DFT results

We ran r²SCAN on Cu6GeSi in P4/mmm, no. 123 and found that its bare plasma frequency ωpl is 7.83 eV, its square root of the mean-square Fermi velocity is 9.65 ×10⁵ m/s, its interconnect figure of merit ρλ is 8.07 ×10⁻¹⁶ Ω m², its lowest plasma frequency ωp is 7.65 eV, its ωp,max is 7.92 eV and its best-axis ρλ is 7.89 ×10⁻¹⁶ Ω m².
When CaIn6Ni4 in I-42m, no. 121 is calculated with r²SCAN, the bare plasma frequency ωpl is 2.29 eV, the square root of the mean-square Fermi velocity is 2.78 ×10⁵ m/s, the interconnect figure of merit ρλ is 27.4 ×10⁻¹⁶ Ω m², the lowest plasma frequency ωp is 2.19 eV, the ωp,max is 2.34 eV and the best-axis ρλ is 26.7 ×10⁻¹⁶ Ω m².
When Al9Co2Eu in P6/mmm, no. 191 is calculated with r²SCAN, the bare plasma frequency ωpl is 3.20 eV, the square root of the mean-square Fermi velocity is 6.62 ×10⁵ m/s, the interconnect figure of merit ρλ is 32.6 ×10⁻¹⁶ Ω m², the lowest plasma frequency ωp is 2.85 eV, the ωp,max is 3.81 eV and the best-axis ρλ is 24.3 ×10⁻¹⁶ Ω m².
We ran r²SCAN on Ge2Nb3SiTi3 in P-62m, no. 189 and found that its bare plasma frequency ωpl is 2.03 eV, its square root of the mean-square Fermi velocity is 2.27 ×10⁵ m/s, its interconnect figure of merit ρλ is 28.5 ×10⁻¹⁶ Ω m², its lowest plasma frequency ωp is 1.65 eV, its ωp,max is 2.20 eV and its best-axis ρλ is 24.6 ×10⁻¹⁶ Ω m².
When Ge3NiSm in Cmmm, no. 65 is calculated with r²SCAN, the bare plasma frequency ωpl is 4.03 eV, the square root of the mean-square Fermi velocity is 6.77 ×10⁵ m/s, the interconnect figure of merit ρλ is 21.8 ×10⁻¹⁶ Ω m², the lowest plasma frequency ωp is 2.49 eV, the ωp,max is 4.72 eV and the best-axis ρλ is 16.1 ×10⁻¹⁶ Ω m².
We ran r²SCAN on Ga2Nb5Sb in I4/mcm, no. 140 and found that its bare plasma frequency ωpl is 2.46 eV, its square root of the mean-square Fermi velocity is 4.26 ×10⁵ m/s, its interconnect figure of merit ρλ is 36.5 ×10⁻¹⁶ Ω m², its lowest plasma frequency ωp is 2.32 eV, its ωp,max is 2.52 eV and its best-axis ρλ is 35.0 ×10⁻¹⁶ Ω m².
When Ca4Pd in Ibam, no. 72 is calculated with r²SCAN, the bare plasma frequency ωpl is 3.22 eV, the square root of the mean-square Fermi velocity is 4.15 ×10⁵ m/s, the interconnect figure of merit ρλ is 21.1 ×10⁻¹⁶ Ω m², the lowest plasma frequency ωp is 2.73 eV, the ωp,max is 3.64 eV and the best-axis ρλ is 16.0 ×10⁻¹⁶ Ω m².
We ran r²SCAN+U on BiCr2GeO8 in Cmmm, no. 65 and found that its bare plasma frequency ωpl is 1.16 eV, its square root of the mean-square Fermi velocity is 1.53 ×10⁵ m/s, its interconnect figure of merit ρλ is 60.8 ×10⁻¹⁶ Ω m², its lowest plasma frequency ωp is 0.64 eV, its ωp,max is 1.51 eV and its best-axis ρλ is 38.0 ×10⁻¹⁶ Ω m².
We ran r²SCAN on GaRhZr2 in P21/m, no. 11 and found that its bare plasma frequency ωpl is 2.85 eV, its square root of the mean-square Fermi velocity is 2.63 ×10⁵ m/s, its interconnect figure of merit ρλ is 17.6 ×10⁻¹⁶ Ω m², its lowest plasma frequency ωp is 2.38 eV, its ωp,max is 3.08 eV and its best-axis ρλ is 15.5 ×10⁻¹⁶ Ω m².
We ran r²SCAN on Pd2RhZn3 in P4/mmm, no. 123 and found that its bare plasma frequency ωpl is 5.55 eV, its square root of the mean-square Fermi velocity is 8.59 ×10⁵ m/s, its interconnect figure of merit ρλ is 14.6 ×10⁻¹⁶ Ω m², its lowest plasma frequency ωp is 5.28 eV, its ωp,max is 5.68 eV and its best-axis ρλ is 13.2 ×10⁻¹⁶ Ω m².
We ran r²SCAN on GdGe2Ru2 in I4/mmm, no. 139 and found that its bare plasma frequency ωpl is 4.39 eV, its square root of the mean-square Fermi velocity is 5.31 ×10⁵ m/s, its interconnect figure of merit ρλ is 14.3 ×10⁻¹⁶ Ω m², its lowest plasma frequency ωp is 3.72 eV, its ωp,max is 5.49 eV and its best-axis ρλ is 9.57 ×10⁻¹⁶ Ω m².
We ran r²SCAN on Au5SbSi in P4/mmm, no. 123 and found that its bare plasma frequency ωpl is 5.45 eV, its square root of the mean-square Fermi velocity is 9.44 ×10⁵ m/s, its interconnect figure of merit ρλ is 16.3 ×10⁻¹⁶ Ω m², its lowest plasma frequency ωp is 3.76 eV, its ωp,max is 6.12 eV and its best-axis ρλ is 13.3 ×10⁻¹⁶ Ω m².
When PScTa in Pnma, no. 62 is calculated with r²SCAN, the bare plasma frequency ωpl is 3.04 eV, the square root of the mean-square Fermi velocity is 3.94 ×10⁵ m/s, the interconnect figure of merit ρλ is 21.5 ×10⁻¹⁶ Ω m², the lowest plasma frequency ωp is 2.15 eV, the ωp,max is 3.47 eV and the best-axis ρλ is 15.1 ×10⁻¹⁶ Ω m².
When YCu2 in P6/mmm is calculated with r²SCAN, the bare plasma frequency ωpl is 5.53 eV, the square root of the mean-square Fermi velocity is 6.48 ×10⁵ m/s, the interconnect figure of merit ρλ is 11.0 ×10⁻¹⁶ Ω m², the lowest plasma frequency ωp is 4.51 eV, the ωp,max is 5.97 eV and the best-axis ρλ is 9.79 ×10⁻¹⁶ Ω m².
When Ba4NiAu in C2/c is calculated with r²SCAN, the bare plasma frequency ωpl is 1.84 eV, the square root of the mean-square Fermi velocity is 2.49 ×10⁵ m/s, the interconnect figure of merit ρλ is 38.8 ×10⁻¹⁶ Ω m², the lowest plasma frequency ωp is 1.50 eV, the ωp,max is 2.26 eV and the best-axis ρλ is 26.2 ×10⁻¹⁶ Ω m².
We ran r²SCAN on ScMnC in C2/m and found that its bare plasma frequency ωpl is 2.99 eV, its square root of the mean-square Fermi velocity is 3.03 ×10⁵ m/s, its interconnect figure of merit ρλ is 17.7 ×10⁻¹⁶ Ω m², its lowest plasma frequency ωp is 1.39 eV, its ωp,max is 4.40 eV and its best-axis ρλ is 9.01 ×10⁻¹⁶ Ω m².
We ran r²SCAN on Ca2Pt2ZnAl in Ibam and found that its bare plasma frequency ωpl is 4.38 eV, its square root of the mean-square Fermi velocity is 6.08 ×10⁵ m/s, its interconnect figure of merit ρλ is 16.8 ×10⁻¹⁶ Ω m², its lowest plasma frequency ωp is 2.28 eV, its ωp,max is 5.20 eV and its best-axis ρλ is 12.2 ×10⁻¹⁶ Ω m².
When AsNiSc2 in Amm2, no. 38 is calculated with r²SCAN, the bare plasma frequency ωpl is 3.02 eV, the square root of the mean-square Fermi velocity is 3.75 ×10⁵ m/s, the interconnect figure of merit ρλ is 21.3 ×10⁻¹⁶ Ω m², the lowest plasma frequency ωp is 2.07 eV, the ωp,max is 4.12 eV and the best-axis ρλ is 12.4 ×10⁻¹⁶ Ω m².
We ran r²SCAN+rVV10 on La2Sb3Y in Immm, no. 71 and found that its bare plasma frequency ωpl is 1.36 eV, its square root of the mean-square Fermi velocity is 5.02 ×10⁵ m/s, its interconnect figure of merit ρλ is 136 ×10⁻¹⁶ Ω m², its lowest plasma frequency ωp is 1.35 eV, its ωp,max is 1.38 eV and its best-axis ρλ is 133 ×10⁻¹⁶ Ω m².
We ran r²SCAN on Ag8LaSn3 in P3m1, no. 156 and found that its bare plasma frequency ωpl is 3.46 eV, its square root of the mean-square Fermi velocity is 5.35 ×10⁵ m/s, its interconnect figure of merit ρλ is 23.8 ×10⁻¹⁶ Ω m², its lowest plasma frequency ωp is 3.14 eV, its ωp,max is 3.61 eV and its best-axis ρλ is 22.2 ×10⁻¹⁶ Ω m².
When B4CrMo3 in Amm2, no. 38 is calculated with r²SCAN, the bare plasma frequency ωpl is 4.31 eV, the square root of the mean-square Fermi velocity is 3.80 ×10⁵ m/s, the interconnect figure of merit ρλ is 11.4 ×10⁻¹⁶ Ω m², the lowest plasma frequency ωp is 4.10 eV, the ωp,max is 4.51 eV and the best-axis ρλ is 10.7 ×10⁻¹⁶ Ω m².
We ran r²SCAN on Ag2In3Y2 in C2/m, no. 12 and found that its bare plasma frequency ωpl is 3.70 eV, its square root of the mean-square Fermi velocity is 5.55 ×10⁵ m/s, its interconnect figure of merit ρλ is 21.0 ×10⁻¹⁶ Ω m², its lowest plasma frequency ωp is 3.22 eV, its ωp,max is 4.07 eV and its best-axis ρλ is 17.7 ×10⁻¹⁶ Ω m².
When Au3TiTe4 in P-43m is calculated with r²SCAN+rVV10, the bare plasma frequency ωpl is 2.58 eV, the square root of the mean-square Fermi velocity is 3.55 ×10⁵ m/s and the interconnect figure of merit ρλ is 26.9 ×10⁻¹⁶ Ω m².
We ran r²SCAN on GaPt7 in Fm-3m, no. 225 and found that its bare plasma frequency ωpl is 5.28 eV, its square root of the mean-square Fermi velocity is 3.66 ×10⁵ m/s and its interconnect figure of merit ρλ is 6.88 ×10⁻¹⁶ Ω m².